First-principles data

B3PW91 gives hexagonal Al$_{2}$NP (space group P$\bar{6}$m2) a calculated E$_{gap}$ of 1.7 eV.
LDA predicts that a free-standing 2D crystal of HfZrSe$_{4}$ (uniaxial ε = +3% along the shortest lattice translation) has a CBM depth below vacuum of 5.4 eV.